Computed values

formula; space group; system; theory; volume [Å^3/atom]
Al5NiTiW; No. 3; +3% axial strain in the [010] direction; r²SCAN; 15